We ran r2SCAN+rVV10 on wurtzite Al0.67Sc0.33N with Lu on 2.08% of the cation sites (stress-free, one quasi-random Al31Sc16LuN48 cell, single domain) (remark: not checked against measurements) and found that its C11 is 308 GPa, its C12 is 150 GPa, its C13 is 135 GPa, its C33 is 203 GPa and its C44 is 103 GPa. We ran LDA on Y-doped wurtzite GaN with Y on 16.7% of cation sites ((0001)-oriented film at -3% biaxial strain, single Ga₄₀Y₈N₄₈ special quasirandom structure, monodomain) (remark: not checked against measurements) and found that its C11 is 317 GPa, its C12 is 165 GPa, its C13 is 131 GPa, its C33 is 346 GPa and its C44 is 61 GPa. When HfO₂ in the polar orthorhombic Pca2_1 structure doped with Si at 3.12% of cation sites and containing uncompensated O vacancies at 1.56% of O sites (zero stress, single Hf₃₁SiO₆₃ SQS, single domain, axis 1 ∥ long axis, axis 3 ∥ P (fluorite reference)) is calculated with PBEsol (remark: not checked against measurements), the C11 is 370 GPa, the C22 is 389 GPa, the C33 is 375 GPa, the C23 is 133 GPa, the C13 is 114 GPa and the C12 is 149 GPa. We ran r2SCAN on In-doped wurtzite AlN with In on 25% of cation sites (cell and ions relaxed to zero stress, one Al₃₆In₁₂N₄₈ SQS cell, single ferroelectric domain) (remark: not checked against measurements) and found that its C11 is 345 GPa, its C12 is 130 GPa, its C13 is 103 GPa, its C33 is 344 GPa and its C44 is 97 GPa.